Q: What does PBEsol on HSE06 geometries give for Ge on Si's site next to a vacancy of N in β-Si3N4 in P63/m (charge 0, spin 1/2, on the N site with 3 Si at a mean 1.73 Å, about Cs symmetry, nucleus: N with 3 Si at 1.72 to 1.73 Å, 1.72 Å from the atom with the most spin, mean of 2 alike)?
A: The a_iso(¹⁴N) is 12.1 MHz, the ¹⁴N anisotropic hyperfine constant b (A∥ = a + 2b) is 2.08 MHz, the ¹⁴N nuclear quadrupole coupling constant is -2.13 MHz and the N↑ − N↓ in the atom's Voronoi cell is 0.043 electrons.